Calculated properties

- Ti6Ru6OsAl [R-3m], (01-12) surface: r2SCAN meta-GGA surface formation energy 3.10 J m⁻²
- orthorhombic HfO3Sr [Pnma, No. 62]: r2SCAN meta-GGA magnetic moment per atom 0.00 Bohr magnetons per atom
- (10-10) hexagonal Mg2N2Sr surface [P63/mmc, No. 194]: r2SCAN meta-GGA (remark: on (10−10), next to N and Sr) DFT-r2SCAN energy of side-by-side H2 dissociation products -1.40 eV
- orthorhombic BeN4Si2Zn [Pna21, No. 33]: r2SCAN meta-GGA magnetic moment per atom 0.00 Bohr magnetons per atom
- triclinic As23Ga16SbSn3Zn5 [P1, No. 1]: r2SCAN meta-GGA crystallographic density D_x 5.34 g/cm³, E_hull (compound itself excluded from the hull) 63 meV atom⁻¹, energy of cohesion 3.05 eV atom⁻¹, N(E_F) 0.19 per eV per atom
- triclinic Na2O7S2 [P-1, No. 2]: r2SCAN meta-GGA r2SCAN-calculated ε_inf 2.26
- trigonal Ag3As6La3LiMg2 [P31m, No. 157]: r2SCAN meta-GGA magnetic moment per atom 0.00 Bohr magnetons per atom
- monoclinic CoNaO4Ti [P21/m, No. 11]: r2SCAN meta-GGA mean atomic volume 11.4 Å^3/atom
- NaHoGe2Te4 [R3m]: r²SCAN+rVV10 enthalpy of formation -0.77 eV atom⁻¹
- Sc2Re3Al [P63/mmc]: r2SCAN meta-GGA crystallographic density D_x 10.97 g/cm³, E_hull (compound itself excluded from the hull) -5 meV atom⁻¹, energy of cohesion 6.15 eV atom⁻¹, N(E_F) 0.62 per eV per atom
- Mg2Cu3Si [P63/mmc], (11-20) surface: r2SCAN meta-GGA surface formation energy 1.55 J m⁻²
- AcZr2N3 [Immm]: r2SCAN meta-GGA equilibrium crystal shape (ECS) elongation 1.09, flatness of the Wulff construction 1.19, area fraction of the dominant facet family in the Wulff shape 22 %, weighted surface energy of the Wulff shape 1.40 J m⁻², formation energy of a 5 nm nanoparticle -1.523 eV atom⁻¹, Wulff crystal sphericity 0.92
- trigonal As2FeGaO8 [P3221, No. 154]: r²SCAN+U (remark: the magnetic order is undecided) maximum local magnetic moment 3.84 μB, saturation magnetization 0.11 T, energy of the lowest non-ferromagnetic order relative to the ferromagnetic state 0.0 meV per magnetic atom
- NiIr [Pnma], (210) surface: r2SCAN meta-GGA workfunction 5.23 eV
- orthorhombic B2Ni9Si [Pnma, No. 62]: r2SCAN meta-GGA crystallographic density D_x 8.20 g/cm³, E_hull (compound itself excluded from the hull) 57 meV atom⁻¹, energy of cohesion 5.16 eV atom⁻¹, N(E_F) 0.69 per eV per atom
- tetragonal C2Se2WY2 [I4/mmm, No. 139]: r2SCAN meta-GGA mean atomic volume 18.1 Å^3/atom
- Sc4ZrN5 [I4/m], (001) surface: r²SCAN+rVV10 workfunction 2.42 eV
- Mn2Co3Pt7 [P-3m1]: r2SCAN meta-GGA mean atomic volume 14.3 Å^3/atom
- tetragonal BiLiO6Te [P42nm, No. 102]: r²SCAN+rVV10 magnetic moment per atom 0.00 Bohr magnetons per atom
- rhombohedral CdHfO3 [R-3, No. 148]: r2SCAN meta-GGA crystallographic density D_x 8.57 g/cm³, E_hull (compound itself excluded from the hull) 25 meV atom⁻¹, energy of cohesion 5.95 eV atom⁻¹
- stannite Cu2HgSiTe4 [I-42m, No. 121]: r2SCAN meta-GGA enthalpy of formation -0.15 eV atom⁻¹
- La4Rh2Au [I-42d]: r²SCAN+rVV10 crystallographic density D_x 8.53 g/cm³, E_hull (compound itself excluded from the hull) 10 meV atom⁻¹, energy of cohesion 5.34 eV atom⁻¹, N(E_F) 0.93 per eV per atom
- (201) orthorhombic N3OZr4 surface [Cmmm, No. 65]: r2SCAN meta-GGA workfunction 2.00 eV
- monoclinic Ge3Mo2O12 [P21/c, No. 14]: r²SCAN+rVV10 calculated E_g 1.34 eV